Computed values

Within G0W0@ωB97X-D3(BJ)//ωB97X-D3(BJ), gaseous Hf(NMe2)2(OH)2 (name: bis(dimethylamido)dihydroxohafnium) (remark: not checked against measurements) is found to have an EB of occupied level 13 (numbered from the HOMO, degenerate levels grouped) of 16.2 eV, an EB of occupied level 14 (numbered from the HOMO, degenerate levels grouped) of 16.7 eV, an EB of occupied level 15 (numbered from the HOMO, degenerate levels grouped) of 19.6 eV, an EB of occupied level 16 (numbered from the HOMO, degenerate levels grouped) of 22.6 eV, an EB of occupied level 17 (numbered from the HOMO, degenerate levels grouped) of 26.8 eV and an EB of occupied level 18 (numbered from the HOMO, degenerate levels grouped) of 29.7 eV.

gaseous MoCl5(SMe) (name: pentachloro(methanethiolato)molybdenum) was studied in G0W0@ωB97X-D3(BJ)//ωB97X-D3(BJ) (remark: not checked against measurements; spin-contaminated), where its EB of occupied level 13 (numbered from the HOMO, degenerate levels grouped) equals 14.0 eV, its EB of occupied level 14 (numbered from the HOMO, degenerate levels grouped) equals 14.2 eV, its EB of occupied level 15 (numbered from the HOMO, degenerate levels grouped) equals 14.7 eV, its EB of occupied level 16 (numbered from the HOMO, degenerate levels grouped) equals 14.8 eV, its EB of occupied level 17 (numbered from the HOMO, degenerate levels grouped) equals 15.8 eV and its EB of occupied level 18 (numbered from the HOMO, degenerate levels grouped) equals 16.2 eV.

gaseous AlMe2(PH3) (name: dimethyl(phosphine)aluminium) was studied in G0W0@ωB97X-D3(BJ)//ωB97X-D3(BJ) (remark: not checked against measurements), where its EB of occupied level 13 (numbered from the HOMO, degenerate levels grouped) equals 14.9 eV, its EB of occupied level 14 (numbered from the HOMO, degenerate levels grouped) equals 21.3 eV and its EB of occupied level 15 (numbered from the HOMO, degenerate levels grouped) equals 22.0 eV.

Within G0W0@ωB97X-D3(BJ)//ωB97X-D3(BJ), gaseous CoCp2 (name: bis(cyclopentadienyl)cobalt) (remark: not checked against measurements; a ground state's spin is unsure) is found to have an EB of occupied level 13 (numbered from the HOMO, degenerate levels grouped) of 13.0 eV, an EB of occupied level 14 (numbered from the HOMO, degenerate levels grouped) of 13.0 eV, an EB of occupied level 15 (numbered from the HOMO, degenerate levels grouped) of 13.6 eV, an EB of occupied level 16 (numbered from the HOMO, degenerate levels grouped) of 13.7 eV, an EB of occupied level 17 (numbered from the HOMO, degenerate levels grouped) of 13.8 eV and an EB of occupied level 18 (numbered from the HOMO, degenerate levels grouped) of 13.8 eV.

Within G0W0@ωB97X-D3(BJ)//ωB97X-D3(BJ), gaseous SiH2(iBu) (name: dihydrido(isobutyl)silicon) (remark: not checked against measurements) is found to have an EB of occupied level 13 (numbered from the HOMO, degenerate levels grouped) of 17.3 eV, an EB of occupied level 14 (numbered from the HOMO, degenerate levels grouped) of 19.0 eV, an EB of occupied level 15 (numbered from the HOMO, degenerate levels grouped) of 22.3 eV and an EB of occupied level 16 (numbered from the HOMO, degenerate levels grouped) of 25.5 eV.

Within G0W0@ωB97X-D3(BJ)//ωB97X-D3(BJ), gaseous GeF2(OH) (name: difluoro(hydroxo)germanium) (remark: not checked against measurements) is found to have an EB of occupied level 13 (numbered from the HOMO, degenerate levels grouped) of 19.6 eV, an EB of occupied level 14 (numbered from the HOMO, degenerate levels grouped) of 20.1 eV, an EB of occupied level 15 (numbered from the HOMO, degenerate levels grouped) of 32.0 eV, an EB of occupied level 16 (numbered from the HOMO, degenerate levels grouped) of 36.4 eV and an EB of occupied level 17 (numbered from the HOMO, degenerate levels grouped) of 37.0 eV.

Within G0W0@ωB97X-D3(BJ)//ωB97X-D3(BJ), gaseous PMe2(NEtMe) (name: (ethylmethylamino)dimethylphosphine) is found to have an EB of occupied level 13 (numbered from the HOMO, degenerate levels grouped) of 15.9 eV, an EB of occupied level 14 (numbered from the HOMO, degenerate levels grouped) of 17.6 eV and an EB of occupied level 15 (numbered from the HOMO, degenerate levels grouped) of 20.0 eV.

Within G0W0@ωB97X-D3(BJ)//ωB97X-D3(BJ), gaseous Ru(chd)(CO)2 (name: dicarbonyl(1,3-cyclohexadiene)ruthenium) (remark: not checked against measurements) is found to have an EB of occupied level 13 (numbered from the HOMO, degenerate levels grouped) of 15.8 eV, an EB of occupied level 14 (numbered from the HOMO, degenerate levels grouped) of 16.6 eV, an EB of occupied level 15 (numbered from the HOMO, degenerate levels grouped) of 17.3 eV, an EB of occupied level 16 (numbered from the HOMO, degenerate levels grouped) of 18.4 eV, an EB of occupied level 17 (numbered from the HOMO, degenerate levels grouped) of 19.9 eV and an EB of occupied level 18 (numbered from the HOMO, degenerate levels grouped) of 23.3 eV.